First-principles data

the reaction RhCp(CO)2* → Rh(cyclo[CCHCHCHCH])(CO)2* + H* on Rh(111) precovered with 10.2 O per nm² (slab area 1.57 × 10⁻¹⁴ cm² per cell) was studied in RPBE//rev-vdW-DF2 (remark: the reactant is unbound in this method, so this means little), where its barrier height from the adsorbed reactant to the transition state equals 2.01 eV. Within RPBE//rev-vdW-DF2, the decomposition CHCHCHC* → CCHCHC* + H* over Al-terminated γ-TiAl(110) is found to have a barrier height from the adsorbed reactant to the transition state of 0.67 eV. Within r2SCAN+rVV10//rev-vdW-DF2, the reaction Cu(dmap)* → Cu(CH3N(CH3)CH2CH(CH2)O)* + H* on Al-terminated θ-CuAl2(001) (dmap: 1-dimethylamino-2-propoxide) (remark: the same calculation in rev-vdW-DF2 missed its lab check) is found to have a barrier height from the adsorbed reactant to the transition state of 1.64 eV. Within r2SCAN+rVV10//rev-vdW-DF2, the elementary step Mo(HCl)(NH<sub>2</sub>)Cl<sub>2</sub>* → Mo(NH<sub>2</sub>)Cl<sub>2</sub>* + HCl* on the Mo/N termination of β-Mo<sub>2</sub>N(001) (remark: the same calculation in rev-vdW-DF2 missed its lab check; the barrier may be far too high, as the path may not begin at the reactant's lowest pose; further bonds break past the saddle) is found to have a barrier height from the adsorbed reactant to the transition state of 0.69 eV. Within optB88-vdW//rev-vdW-DF2, the dissociation of adsorbed Al(N(CH<sub>3</sub>)<sub>2</sub>)F into adsorbed AlF and N(CH<sub>3</sub>)<sub>2</sub> on Al-terminated Al<sub>3</sub>Ta(110) (remark: the same calculation in rev-vdW-DF2 missed its lab check) is found to have a barrier height from the adsorbed reactant to the transition state of 1.12 eV. Within RPBE//rev-vdW-DF2, the bond scission of adsorbed CCH<sub>2</sub>CH<sub>2</sub>C that gives CCH<sub>2</sub>CHC* and H* on iridium (211) is found to have a barrier height from the adsorbed reactant to the transition state of 1.08 eV. Within optB88-vdW//rev-vdW-DF2, the surface reaction HN(CH<sub>3</sub>)<sub>2</sub>* → N(CH<sub>3</sub>)<sub>2</sub>* + H* on the Si-terminated MnP-type RhSi(011) surface (axes b < a < c) (remark: the same calculation in rev-vdW-DF2 missed its lab check) is found to have a barrier height from the adsorbed reactant to the transition state of 0.88 eV and a saddle-point energy with respect to the gaseous reactant of -0.74 eV. H atom transfer from adsorbed RuO<sub>3</sub>(OH) to the Al-terminated RuAl(100) surface, leaving RuO<sub>4</sub>* was studied in optB88-vdW//rev-vdW-DF2 (remark: the same calculation in rev-vdW-DF2 missed its lab check), where its barrier height from the adsorbed reactant to the transition state equals 1.32 eV. Within RPBE//rev-vdW-DF2, CHC(C)C(CH<sub>3</sub>)CO(ads) → CCC(CH<sub>3</sub>)CO(ads) + CH(ads) on Ru(10-15) is found to have a barrier height from the adsorbed reactant to the transition state of 1.53 eV. Within r2SCAN+rVV10//rev-vdW-DF2, the bond-breaking step that turns adsorbed NH<sub>3</sub> into adsorbed NH<sub>2</sub> plus hydrogen adatom on Co/Si-terminated CoSi<sub>2</sub>(110) (remark: the same calculation in rev-vdW-DF2 missed its lab check) is found to have a barrier height from the adsorbed reactant to the transition state of 0.92 eV and a saddle-point energy with respect to the gaseous reactant of -0.21 eV. Within rev-vdW-DF2, the decomposition of adsorbed SiI<sub>3</sub>OCH(CH<sub>2</sub>N(CH<sub>3</sub>)<sub>2</sub>)(CH<sub>3</sub>) to adsorbed dmap and SiI<sub>3</sub> on silicon-terminated NiSi<sub>2</sub>(111) (dmap: 1-dimethylamino-2-propoxide) (remark: this method missed its lab check; only an estimate, as no saddle converged) is found to have a barrier height from the adsorbed reactant to the transition state of 0.09 eV and a saddle-point energy with respect to the gaseous reactant of -1.28 eV. the decomposition of surface-bound N<sub>2</sub>H<sub>4</sub> to surface-bound NH<sub>2</sub>NH and H on Mo(110) with 1.7 coadsorbed (CH<sub>3</sub>)<sub>3</sub>CN per nm² (slab area 1.75 × 10⁻¹⁴ cm² per cell) was studied in RPBE//rev-vdW-DF2, where its barrier height from the adsorbed reactant to the transition state equals 0.65 eV and its reverse barrier referenced to the products adsorbed separately equals 1.86 eV. Within rev-vdW-DF2, the reaction TaHCp2* → TaH(Cp)* + (Cp)* on Si-terminated TaSi2(10-12) (remark: this method missed its lab check; the barrier may be far too high, as the path may not begin at the reactant's lowest pose) is found to have a barrier height from the adsorbed reactant to the transition state of 0.97 eV. Within RPBE//rev-vdW-DF2, the reaction CCHCHCHC* → CHCHCHC* + C* on Si-terminated hexagonal MoSi2(10-11) (remark: the saddle has no imaginary mode on a rigid slab; the surface itself rearranges; the barrier may be too low, as DFT didn't follow the whole path) is found to have a barrier height from the adsorbed reactant to the transition state of 2.10 eV. the reaction CH3NC(CH3)NCH2* → CH3NC(CH3)NCH* + H* on Al/Ni-terminated NiAl(110) was studied in RPBE//rev-vdW-DF2, where its barrier height from the adsorbed reactant to the transition state equals 0.80 eV and its saddle-point energy with respect to the gaseous reactant equals -0.16 eV. Within r2SCAN+rVV10//rev-vdW-DF2, Zn(C<sub>2</sub>H<sub>5</sub>)<sub>2</sub>F(ads) → Zn(C<sub>2</sub>H<sub>5</sub>)F(ads) + C<sub>2</sub>H<sub>5</sub>(ads) on W(110) (remark: the same calculation in rev-vdW-DF2 missed its lab check; an adsorbate has partly split) is found to have a barrier height from the adsorbed reactant to the transition state of 0.09 eV. *AlCl3 → *AlCl2 + *Cl on the Al/Sc-terminated Al3Sc(111) facet was studied in rev-vdW-DF2 (remark: this method missed its lab check), where its barrier height from the adsorbed reactant to the transition state equals 0.08 eV and its saddle-point energy with respect to the gaseous reactant equals -1.72 eV. the reaction SiF3CH3* → SiF2CH3* + F* on Si-terminated C49-TiSi2(021) (axes a < c < b) was studied in optB88-vdW//rev-vdW-DF2 (remark: the same calculation in rev-vdW-DF2 missed its lab check; DFT didn't follow the whole path), where its barrier height from the adsorbed reactant to the transition state equals 0.66 eV and its saddle-point energy with respect to the gaseous reactant equals 0.30 eV. the reaction HiPr-amd* → iPr-amd* + H* on Cu(111) (HiPr-amd: N,N'-diisopropylacetamidine, iPr-amd: N,N'-diisopropylacetamidinate) was studied in optB88-vdW//rev-vdW-DF2 (remark: the same calculation in rev-vdW-DF2 missed its lab check), where its barrier height from the adsorbed reactant to the transition state equals 1.03 eV and its saddle-point energy with respect to the gaseous reactant equals -0.22 eV. Within r2SCAN+rVV10//rev-vdW-DF2, the reaction AlCl2F* → AlCl2* + F* on Al-terminated Al3Ti(110) (remark: the same calculation in rev-vdW-DF2 missed its lab check) is found to have a barrier height from the adsorbed reactant to the transition state of 0.70 eV and a saddle-point energy with respect to the gaseous reactant of -1.59 eV. the reaction Ir(CH3C(O)CHC(CH2)O)* → Ir* + CH3C(O)CHC(CH2)O* on Si-terminated IrSi(011) (axes b < a < c) was studied in r2SCAN+rVV10//rev-vdW-DF2 (remark: the same calculation in rev-vdW-DF2 missed its lab check; the surface itself rearranges; the barrier may be too low, as DFT didn't follow the whole path; DFT didn't follow the whole path), where its barrier height from the adsorbed reactant to the transition state equals 1.36 eV. Cl atom transfer from adsorbed SiClI<sub>3</sub> to the Si-terminated NbSi<sub>2</sub>(10-12) surface, leaving SiI<sub>3</sub>* was studied in RPBE//rev-vdW-DF2 (remark: the path may rise further; only an estimate, as no saddle converged; the reactant is unbound in this method, so this means little), where its barrier height from the adsorbed reactant to the transition state equals 0.15 eV. CH<sub>2</sub>C(CH)O(ads) → CH<sub>2</sub>CO(ads) + CH(ads) on Ni(111) was studied in optB88-vdW//rev-vdW-DF2 (remark: the same calculation in rev-vdW-DF2 missed its lab check), where its barrier height from the adsorbed reactant to the transition state equals 0.54 eV. the formation of Ta(CH<sub>3</sub>OH)(CH<sub>3</sub>O)(NH<sub>2</sub>)* from Ta(CH<sub>3</sub>O)<sub>2</sub>(NH<sub>3</sub>)* on the N-terminated (10-11) facet of ε-phase TaN was studied in r2SCAN+rVV10//rev-vdW-DF2 (remark: the same calculation in rev-vdW-DF2 missed its lab check), where its barrier height from the adsorbed reactant to the transition state equals 1.29 eV. Within rev-vdW-DF2, the bond scission of adsorbed CH<sub>3</sub>CH<sub>2</sub>CO that gives CH<sub>3</sub>CHCO* and H* on cobalt (0001) (remark: this method missed its lab check) is found to have a barrier height from the adsorbed reactant to the transition state of 0.58 eV. the bond-breaking step that turns adsorbed CH<sub>2</sub>C into adsorbed CHC plus hydrogen adatom on Ni/Si-terminated NiSi(111) was studied in rev-vdW-DF2 (remark: this method missed its lab check), where its barrier height from the adsorbed reactant to the transition state equals 1.58 eV. the dissociation of Al(N(CH<sub>3</sub>)<sub>2</sub>)F* into Al(N(CH<sub>3</sub>)<sub>2</sub>)* and F* on Al/Rh-terminated RhAl(110) was studied in r2SCAN+rVV10//rev-vdW-DF2 (remark: the same calculation in rev-vdW-DF2 missed its lab check), where its barrier height from the adsorbed reactant to the transition state equals 1.23 eV. the dissociation of CNH* into CN* and H* on the Si-terminated TiSi(210) surface (lattice parameters b < c < a) was studied in r2SCAN+rVV10//rev-vdW-DF2 (remark: the same calculation in rev-vdW-DF2 missed its lab check), where its barrier height from the adsorbed reactant to the transition state equals 1.07 eV. Within optB88-vdW//rev-vdW-DF2, the CH<sub>2</sub>CN* fragmentation step giving CH<sub>2</sub>* + CN* on a CoAl(110) slab with an Al/Co mixed termination (remark: the same calculation in rev-vdW-DF2 missed its lab check) is found to have a barrier height from the adsorbed reactant to the transition state of 1.15 eV. the reaction SiHCl2* → SiHCl* + Cl* on Si-terminated ZrSi2(021) (axes c < a < b) was studied in rev-vdW-DF2 (remark: this method missed its lab check), where its barrier height from the adsorbed reactant to the transition state equals 0.34 eV. Within optB88-vdW//rev-vdW-DF2, the reaction W((CH3)3CN)2(N(CH3)2)2* → W((CH3)3CN)(N(CH3)2)2* + (CH3)3CN* on Si-terminated tetragonal WSi2(112) (remark: the same calculation in rev-vdW-DF2 missed its lab check) is found to have a barrier height from the adsorbed reactant to the transition state of 1.81 eV and a saddle-point energy with respect to the gaseous reactant of -1.10 eV. Within optB88-vdW//rev-vdW-DF2, the reaction CH3CCHC(CH3)O* → CH3CCHCCH3* + O* on Co/Si-terminated CoSi(100) (remark: the same calculation in rev-vdW-DF2 missed its lab check) is found to have a barrier height from the adsorbed reactant to the transition state of 0.51 eV.